{"formula": "clean copper (111) surface", "case": "(cyclopentadienyl)tris(dimethylamido)hafnium adsorbed on a full inhibitor layer of 3-hexyne (bound by hexyne → C6H9* + ½ H2; 2.7 per nm²), simulation cell cross-section 1.48 nm²", "xc": "optB88-vdW//r²SCAN+rVV10", "remark": "not checked against measurements; the inhibitors move aside, over an unknown barrier", "energy change on adsorption of the intact molecule (negative if bound) [eV]": -1.08}
{"formula": "amorphous SiO2 with a methylated surface, used as a model of SiOCH, having 2.8 Si-CH3 and 1.4 OH per square nanometer", "case": "tetrakis(dimethylamido)hafnium adsorbed on a full inhibitor layer of butylphosphonic acid (bound by BuPO3H2 + OH* → PC4H10O3* + H2O; 0.7 per nm²), simulation cell cross-section 1.45 nm²", "xc": "r²SCAN+rVV10", "remark": "not checked against measurements; one patch of a glass that a learned potential made; the slab may have a lower form", "energy change on adsorption of the intact molecule (negative if bound) [eV]": -0.78}
{"formula": "amorphous Al2O3 surface with an OH density of 7.2 nm⁻²", "case": "tetrakis(dimethylamido)hafnium adsorbed on a full inhibitor layer of bis(dimethylamino)dimethylsilane (bound by SiMe2(NMe2)2 + H* → SiC4H12N* + C2H7N; 1.8 per nm²), simulation cell cross-section 1.11 nm²", "xc": "HSE06-D3(BJ)//r²SCAN+rVV10", "remark": "not checked against measurements; one patch of a glass that a learned potential made; the slab has a lower form", "energy change on adsorption of the intact molecule (negative if bound) [eV]": -0.68}
{"formula": "amorphous HfO2 with 6.7 OH per nm²", "case": "trimethoxy(propyl)silane adsorbed, 1.19 nm² cell", "xc": "optB88-vdW//r²SCAN+rVV10", "remark": "not checked against measurements; one patch of a glass that a learned potential made", "energy change on adsorption of the intact molecule (negative if bound) [eV]": -1.58}
{"formula": "clean ruthenium (0001) surface", "case": "MoCl5 adsorbed on a full inhibitor layer of butanal (bound by butanal → C4H7O* + ½ H2; 3.8 per nm²), less one molecule per cell,, simulation cell cross-section 1.57 nm²", "xc": "r²SCAN+rVV10", "remark": "not checked against measurements; the inhibitors move aside, over an unknown barrier", "energy change on adsorption of the intact molecule (negative if bound) [eV]": -4.31}
{"formula": "amorphous Si3N4 with surface densities of 4.3 NH2 and 4.3 NH per nm²", "case": "bis(tert-butylimido)bis(dimethylamido)molybdenum adsorbed, simulation cell cross-section 2.33 nm²", "xc": "r²SCAN+rVV10", "remark": "not checked against measurements; one patch of a glass that a learned potential made; the slab has a lower form", "energy change on adsorption of the intact molecule (negative if bound) [eV]": -1.11}
{"formula": "bare W(110)", "case": "tetrakis(dimethylamido)molybdenum adsorbed on a full inhibitor layer of aniline (bound by aniline → C6H6N* + ½ H2; 2.0 per nm²), 1.48 nm² cell", "xc": "rev-vdW-DF2//r²SCAN+rVV10", "remark": "not checked against measurements", "energy change on adsorption of the intact molecule (negative if bound) [eV]": -0.83}
{"formula": "hydroxylated monoclinic ZrO2(-111) with 4.5 bridging OH nm⁻²", "case": "bis(ethylcyclopentadienyl)ruthenium adsorbed on a full inhibitor layer of 3-hexyne (bound by hexyne + H* → C6H11*; 3.0 per nm²), less one molecule per cell,, simulation cell cross-section 1.33 nm²", "xc": "rev-vdW-DF2//r²SCAN+rVV10", "remark": "not checked against measurements; the reference layer relaxed to a lower form", "energy change on adsorption of the intact molecule (negative if bound) [eV]": -0.63}
{"formula": "H-capped silicon (100)-(2×1) surface, one H on each atom of the dimers", "case": "(1,3-cyclohexadiene)(p-cymene)ruthenium adsorbed, simulation cell cross-section 1.18 nm²", "xc": "r²SCAN+rVV10", "remark": "not checked against measurements; crowded by its periodic images", "energy change on adsorption of the intact molecule (negative if bound) [eV]": -0.75}
{"formula": "amorphous TiO2 with 4.1 OH per nm²", "case": "TiCl4 adsorbed on a full inhibitor layer of aniline (bound by aniline + OH* → C6H6N* + H2O; 2.7 per nm²), less one molecule per cell,, 1.46 nm² cell", "xc": "r²SCAN+rVV10", "remark": "not checked against measurements; one patch of a glass that a learned potential made", "energy change on adsorption of the intact molecule (negative if bound) [eV]": -1.94}
{"formula": "bare Mo(110)", "case": "MoCl5 adsorbed on a full inhibitor layer of diethyl sulfide (bound by Et2S → C2H5S* + C2H5*; 2.6 per nm²), 1.54 nm² cell", "xc": "optB88-vdW//r²SCAN+rVV10", "remark": "not checked against measurements; the inhibitors move aside, over an unknown barrier", "energy change on adsorption of the intact molecule (negative if bound) [eV]": -4.32}